DFT results

* Zr2SnTiTe8 in C2/m: PET-MAD-S 1.6 (machine-learned potential) (remark: doubtful: it includes the strain energy of another functional's geometry) energy of mixing from Zr3TiTe8 and Sn3TiTe8 in the R-3m structure 9.568 meV/atom